Simulation summary

- transition structure for formation of Al(CH3)BrCl and BBr2CH3 via gas-phase ligand exchange of Al(CH3)2Cl with BBr3, on the singlet potential energy surface: ωB97X-D3(BJ) magnitude of the imaginary frequency 306 cm-1, total Hirshfeld charge on the first reactant's atoms -0.15 e
- unmodified rhodium (111), ordered monolayer of the carboxylic acid C7H5F9O2 (R-COOH → RCOO* + ½ H2, R = 1H,1H,2H,2H-perfluorohexyl), coverage 2.3 molecules nm⁻², 1 per surface cell: r2SCAN+rVV10 on rev-vdW-DF2 geometries (remark: this kind of calculation missed its lab check; such changes were mostly too negative) change in work function on coating -0.70 eV
- F/Cu(100), F areal density 1.7 nm⁻², minimum-energy site: RPBE on rescaled rev-vdW-DF2 geometries (remark: the same calculation in rev-vdW-DF2 missed its lab check on pure metals; has an imaginary mode, so a lower structure may lie near) adsorption energy (F taken from gaseous HF minus ½ H2, negative if exothermic) -0.16 eV
- hexagonal GaN, Pb-for-Ga substitution, net charge -1 e: HSE06 distance from Pb to N (the 3 nearest N) 2.26 Å, stretching force constant between Pb and N (the 3 nearest N) 8.0 eV/Å², distance from Pb to N (the 4th nearest N) 2.60 Å, stretching force constant between Pb and N (the 4th nearest N) 2.1 eV/Å²
- gaseous Ca(allyl), name: (allyl)calcium: binary-encounter-Bethe (BEB) theory on G0W0 levels//ωB97X-D3(BJ) (remark: not checked against measurements) electron-impact ionization rate coefficient (Maxwellian electrons, kT = 2 eV) 3.9e-15 m³/s, electron-impact ionization rate coefficient (Maxwellian electrons, kT = 3 eV) 1.4e-14 m³/s, electron-impact ionization rate coefficient (Maxwellian electrons, kT = 5 eV) 4.7e-14 m³/s, electron-impact ionization rate coefficient (Maxwellian electrons, kT = 10 eV) 1.5e-13 m³/s
- 2H-MoS2 (P63/mmc) with a substitutional Re_Mo density of 7.7×10²⁰ cm⁻³ (4.17% of the Mo sublattice), bulk layered compound, periodic impurities in the neutral charge state, lattice vectors from r2SCAN+rVV10 before doping, SOC off: LAK on r2SCAN+rVV10 geometries (remark: the same calculation in HSE06 missed its lab check) optical effective mass along c (undoped host with as many electrons in rigid bands) 1.13 m_e, optical effective mass perpendicular to c (undoped host with as many electrons in rigid bands) 0.622 m_e
- gaseous TeMe(NHtBu), name: (tert-butylamido)(methyl)tellurium: r2SCAN-D4//ωB97X-D3(BJ) (remark: not checked against measurements) vertical ionization energy 7.55 eV, adiabatic electron affinity 0.31 eV, anion vertical detachment energy 1.32 eV
- Mo(110) (clean), band of the symmetric Mo-C stretch of CH bonded to two C and Mo (one mode per cell) at the reacting site after the step aniline → NHPh* + H* (aniline dissociates at a bond to H), lateral cell size 1.1 nm²: PBEsol (remark: such values missed their lab check in r2SCAN+rVV10; the product may have lower forms) harmonic wavenumber 359 cm-1